Simulation summary

compound  symmetry  case  method  remark  result
β-Si₃N₄(0001) slab terminated by 6.0 NH₂ and 6.0 NH per square nanometer of surface  -  surface N atom (bonded to 2 H and Si, and to Si of the adsorbate; donating an H bond to N; level with the adsorbate-free surface's top heavy atom) beside intact adsorbed SiH2, coverage 0.67 per nm²  r2SCAN on r2SCAN+rVV10 geometries  -  ground-state q_Bader(N) -1.73 e; atoms-in-molecules (AIM) charge on N with the core vacancy present and its charge counted -1.52 e
amorphous In-Ga-O with In:Ga = 1:1  -  In atom (bonded to 6 O at 2.08 to 2.31 Å), defect-free, quenched sample 3  r²SCAN  such values missed their lab check, which had only other elements; a learned potential made the glass  ¹¹⁵In quadrupolar coupling constant C_Q -149 MHz; EFG asymmetry parameter η 0.57
B-doped rocksalt Ga₀.₇₅Sc₀.₂₅N with 4.17% of the cation sites substituted  -  stress-free, one quasi-random Ga34Sc12B2N48 cell  HSE06 on r2SCAN+rVV10 geometries  not checked against measurements  valence band offset relative to the wurtzite phase (anion-aligned) 0.52 eV; E_CBM − E_CBM(wurtzite), aligned at the anions -0.29 eV
amorphous In-Ga-Zn oxide (In:Ga:Zn = 1:3:6)  -  Zn atom (bonded to 4 O; 3.86 Å from the defect) at an O vacancy holding two H (charge 0; as two H on metals; the missing O was bonded to 1 Ga and 3 Zn; nearest metals Zn at 2.0 Å, Zn at 2.1 Å, Ga at 2.6 Å, Zn at 2.8 Å and Zn at 3.3 Å)  r²SCAN  not checked against measurements; a learned potential made the glass; with the core hole its sign may differ  Zn 1s binding energy shift without final-state effects, relative to the Zn average in the defect-free film -0.03 eV; initial-state Zn 1s core-level binding energy shift relative to the same atom in the defect-free structure 0.03 eV
zinc-blende indium phosphide  F4̄3m  point defect Wᵢ  DD-RSH-CAM  -  nearest-neighbour distance dNN of W (neighbour: P), charge +4 2.40 angstrom; nearest-neighbour distance dNN of W (neighbour: P), charge +3 2.43 angstrom; nearest-neighbour distance dNN of W (neighbour: P), charge +2 2.47 angstrom; nearest-neighbour distance dNN of W (neighbour: P), charge +1 2.33 angstrom
RhSi  Pnma  averaged over orientations, single crystal with fully diffuse surfaces  PBEsol + a Boltzmann size-effect model  not checked against measurements; its bulk resistivity comes from a calculation that missed its lab check  line resistivity at 295 K (5 nm CD, aspect ratio 1) 248 uOhm cm; line resistivity at 295 K (10 nm CD, aspect ratio 1) 183 uOhm cm; line resistivity at 295 K (20 nm CD, aspect ratio 1) 150 uOhm cm; line resistivity at 295 K (50 nm CD, aspect ratio 1) 132 uOhm cm
aqueous cleavage of the Si-As bond of Si(OH)3-AsH2 (a cluster model of arsenic-doped silicon) by F⁻  -  3 further explicit waters, etchant at 1 mol/L, associative path  ωB97M-V/SMD//B3LYP-D4  this method missed its lab check  electronic energy of the post-reaction complex with respect to the separated reactants -115.0 kJ/mol
4H-SiC(0001), with one OH on each top Si atom  -  ordered monolayer of the silanetriol C12H28O3Si (O-H* + R-Si(OH)3 → O-Si(OH)2R* + H2O, R = dodecyl)  BEEF-vdW on rev-vdW-DF2 geometries  not checked against measurements; on the hexagonally stacked one of this polytype's two terraces; the silanes aren't cross-linked; a small difference, which magnifies errors  reaction energy ΔEr per molecule inserted into the monolayer (from 3.49 to 4.07 molecules/nm², negative if downhill) -0.2 eV; reaction energy ΔEr per molecule inserted into the monolayer (from 4.07 to 4.88 molecules/nm², negative if downhill) 3.4 eV
Ru (ruthenium)  P6₃/mmc  step running along the [0001] direction on the (101̄0) facet, unreconstructed, terrace ending in a close pair of planes, one layer high, from the vicinal (3-1-20) surface with terraces 6.7 Å wide, lowest-energy edge termination in PBEsol, whose least coordinated atom is Ru with 7 neighbours  r2SCAN+rVV10 on rescaled PBEsol geometries  this method missed its lab check; run without spin, though a magnetic state lies lower  formation energy per step-edge period 1148 meV; formation energy per unit length of step edge 269.8 meV/Å
the gas-phase dissociative ionization e⁻ + BMe2(CH2tBu) → BMe2 + CH2tBu⁺ (rearranged) + 2 e⁻  -  -  B2GP-PLYP-D3(BJ)//ωB97X-D3(BJ)  not checked against measurements  0 K thermochemical threshold energy 10.61 eV
amorphous Ga-Zn-O with Ga:Zn = 1:2  -  O atom (bonded to 1 Ga and 2 Zn; 3.90 Å from the defect) at an O vacancy (charge 0; the missing O was bonded to 2 Ga and 1 Zn; nearest metals Ga at 1.6 Å, Ga at 1.6 Å, Zn at 2.9 Å, Zn at 3.4 Å and Zn at 3.4 Å)  r²SCAN  not checked against measurements; a learned potential made the glass; includes a lasting rearrangement of the glass; with the core hole its sign may differ  O 1s binding energy shift without final-state effects, relative to the O average in the defect-free film -0.06 eV; initial-state O 1s core-level binding energy shift relative to the same atom in the defect-free structure -0.06 eV
rutile titanium dioxide  P4₂/mnm  point defect Fᵢ  r2SCAN with HSE06 band edges  a lower state may be missing; the guest may have taken a host atom's site; the host's gap is unsure; the carriers probably lie mostly on the host's atoms  (-/+) level relative to the valence band maximum 1.78 eV; (-/+) level's depth below the conduction band minimum 1.60 eV
gaseous GaF2(thf)  -  name: difluoro(tetrahydrofuran)gallium  ωB97M-V//ωB97X-D3(BJ)  not checked against measurements  adiabatic ionisation potential (AIP) 6.79 eV
the gas-phase dissociative ionization e⁻ + SnCl3(NMe2) → SnCl2(NMe2) + Cl⁺ + 2 e⁻  -  -  r2SCAN-D4//ωB97X-D3(BJ)  not checked against measurements  0 K thermochemical threshold energy 16.12 eV
alpha-titanium  P6₃/mmc  point defect Co_Ti  RPBE  the same calculation in PBEsol missed its lab check  lowest eigenvalue of the elastic dipole tensor (positive for lattice expansion) -6.0 eV; intermediate principal elastic dipole component (sign convention: positive = expansive) -4.8 eV; highest principal component of the elastic dipole tensor, P_max (positive for expansion of the host) -4.8 eV
zinc-blende aluminum arsenide  F4̄3m  point defect Bᵢ  DD-RSH-CAM  a lower state may be missing; the guest may have taken a host atom's site; this method missed its lab check  most positive thermodynamically stable charge state 3 e
InGaZnO₄ in a low-density amorphous state at 5.24 g/cm³  -  O atom (bonded to 1 In, 1 Ga and 1 Zn; 3.57 Å from the defect) at interstitial H (charge -1; as a hydroxyl; nearest metals Zn at 2.3 Å, Zn at 2.6 Å, In at 2.9 Å, In at 3.0 Å and In at 3.3 Å)  r²SCAN  not checked against measurements; a learned potential made the glass; metals trap two of the electrons, and in HSE06 such forms are almost never as stable as charge +1; without the cell's charged background, about 0.2 eV higher per unit of positive charge; with the core hole its sign may differ  O 1s binding energy shift without final-state effects, relative to the O average in the defect-free film 0.43 eV; initial-state O 1s core-level binding energy shift relative to the same atom in the defect-free structure -0.21 eV
clean Cu(111) vs. amorphous SiO₂ with 4.1 OH/nm²  -  initial uptake of tetrakis(ethylmethylamido)hafnium after the inhibitor butylphosphonic acid (100 Pa; a full layer wherever it stays), precursor at 10 Pa  transition-state theory on rev-vdW-DF2//r2SCAN+rVV10 (no better than guessing on published processes)  this method missed its lab check on sticking probabilities; first steps on ideal surfaces, not a film's selectivity; one patch of a glass that a learned potential made; the slab has a lower form; this approach missed its lab check on selectivity; uptake on Cu(111) is rough; uptake on SiO2 is rough  log10 of the Cu(111)/SiO₂ uptake rate ratio at 150 °C -32.7; log10 of the Cu(111)/SiO₂ uptake rate ratio at 250 °C -25.8; log10 of the Cu(111)/SiO₂ uptake rate ratio at 350 °C -21.1
Nb substituting for S in free-standing monolayer 2H-WS₂  -  -  HSE  such values missed their lab check  (0/+) level relative to the valence band maximum 0.83 eV; (0/+) level's depth below the conduction band minimum 1.54 eV; defect level ε(+1/0) with respect to the vacuum level -5.29 eV; (-/0) level relative to the valence band maximum 2.37 eV; (-/0) level's depth below the conduction band minimum -0.01 eV; defect level ε(0/-1) with respect to the vacuum level -3.74 eV
Cu(001)/Ir(001) interface between fcc Cu and fcc Ir  -  listed from the bottom up, coherent, strained by up to 3.8%, close-packed rows parallel  RPBE  the same calculation in r2SCAN missed its lab check; an idealized interface  W_adh, Ir on Cu 3.62 J m-2
noncentrosymmetric orthorhombic Pca2₁ polymorph of ZrO₂  -  (001) film at -1% biaxial strain  r2SCAN+rVV10  -  Z*(Zr), mean 5.38 e; Z*(O), mean -2.69 e
amorphous oxide with a metal composition of In:Ga:Zn = 1:3:2  -  O atom (neighbours Ga at 1.93 Å (which has 4 O), Zn at 1.99 Å (4 O), Zn at 2.01 Å (4 O), In at 2.32 Å (5 O)), defect-free, quenched sample 1, 1 eV broadening, energy scale calibrated to ZnO's measured peak  r2SCAN with a full core hole  such values missed their lab check; a learned potential made the glass  O K-edge absorption threshold (taken at a cross-section of 0.25 Mb) 532.29 eV; O K-edge XAS centroid (528–548 eV) 538.37 eV; oxygen K-edge absorption peak energy (1st of 3 peaks) 535.2 eV; O K-edge NEXAFS peak energy (2nd peak out of 3) 540.5 eV; O K-edge XANES peak position (peak 3 of 3) 545.8 eV
interstitial Cl in a non-crystalline In-Ga-Zn mixed oxide (In:Ga:Zn = 1:1:4 by moles of metal)  -  at a site where it rests at charge -1 as a chloride ion, with Cl bonded to Zn at 2.39 Å, Zn at 2.46 Å, Zn at 2.66 Å, Fermi level at the conduction band minimum, against ½Cl2  r²SCAN  a learned potential made the glass; not checked against measurements; one site in one model  E^f (q = -1) -0.93 eV
third transition state in the aqueous cleavage of the Si-O bond of Si(OH)3-OAl(OH)3⁻ (a cluster model of a silicate of Al) by HF  -  3 further explicit waters, etchant at 1 mol/L, associative path; at this point: Si-O breaks  B3LYP-D4/C-PCM  -  d(Si–O) for the bond to the leaving group 2.289 angstrom; modulus of the imaginary frequency ωi 129 cm^-1
Ni at the Cu/TiN coincidence phase boundary with (111) planes facing each other and Ti-terminated TiN  -  one solute atom per 0.66 nm², matched at 4:3 surface cells, rotated by 30°, TiN strained by -2.4% and -2.4%  r²SCAN  this method missed its lab check; an idealized interface, with no sites tried inside the TiN; the conductor would break within itself first  Rice-Wang change in work of separation per solute atom, solute on the Cu fracture surface (negative if embrittling) 0.27 eV; change in the Griffith work of interfacial separation due to the solute (solute on the Cu fracture surface) 0.07 J m-2
5-layer stack of BN in Ab Ca Ab Ca Ab stacking  -  sites lettered from the bottom, anions in capitals  rev-vdW-DF2 with spin-orbit coupling  not checked against measurements  vacuum-aligned CBM at M (top-side vacuum reference) -1.607 eV; layer-resolved CBM weight (layer 1, numbered bottom to top) 7 %; layer-resolved CBM weight (layer 2, numbered bottom to top) 19 %; layer-resolved CBM weight (layer 3, numbered bottom to top) 48 %; layer-resolved CBM weight (layer 4, numbered bottom to top) 19 %; layer-resolved CBM weight (layer 5, numbered bottom to top) 7 %
amorphous In-Zn-O with In:Zn = 1:3  -  H atom (of a hydroxyl; nearest O at 1.060 and 1.33 Å; its O has Zn at 1.95 Å (which has 4 O), In at 2.21 Å (6 O), In at 2.21 Å (5 O)) at interstitial H (charge -1; as a hydroxyl; nearest metals Zn at 2.2 Å, In at 2.4 Å, Zn at 2.5 Å, In at 2.6 Å and Zn at 2.6 Å)  HSE06 on r2SCAN geometries  such values missed their lab check, which had only other elements; a learned potential made the glass; it may ionize in a larger cell; metals trap two of the electrons, and in HSE06 such forms are almost never as stable as charge +1; includes a lasting rearrangement of the glass  ²H quadrupolar coupling constant (C_Q) 0.091 MHz; EFG asymmetry parameter η 0.15
sinoite (disilicon dinitride oxide)  -  point defect Fe_Si, in its lowest form at each charge  r²SCAN  not checked against measurements  (2-/-) level relative to the valence band maximum 4.27 eV; ∂(ε(-1/-2) − E_VBM)/∂P 27 meV/GPa; pressure coefficient of the energy separation from the (-1/-2) level up to the CBM 39 meV/GPa
Σ15 (5-12)[11-2] symmetric tilt grain boundary in fcc Ag  -  -  r²SCAN  not checked against measurements  separation energy per unit area with respect to the crystal's relaxed free surfaces 1.66 J m-2; single-crystal cleavage work parallel to the boundary planes 2.20 J m-2
the gas-phase ion-pair formation e⁻ + iPrNH2 → CH3CH(CH2)NH2⁺ (rearranged) + H⁻ + e⁻  -  parent molecule: isopropylamine  CCSD(T)//ωB97X-D3(BJ)  not checked against measurements  0 K thermochemical threshold energy 8.42 eV
W₂N (ditungsten nitride)  I4₁/amd  O randomly substituted for N, 6.2 per 100 lattice sites, or 19% of the N sites  GGA-PBEsol  -  mass per unit volume 17.7 g/cc; relative volume difference from the pristine crystal with the same number of sites (uncertain by 0.5 percentage points or more) 0.6 %
Pd5HgSe  P4/mmm  r2SCAN structure  LAK + Boltzmann transport with a constant mean free path  the same calculation in r2SCAN missed its lab check; a component's sign depends on the scattering that is assumed  low-field ordinary Hall constant at 295 K for a field applied along the a direction (positive if hole-like) 10.2 ×10⁻¹⁰ m³/C; low-field ordinary RH (295 K, H ∥ c) 0.263 ×10⁻¹⁰ m³/C; orientationally averaged weak-field ordinary Hall coefficient at 295 K 6.87 ×10⁻¹⁰ m³/C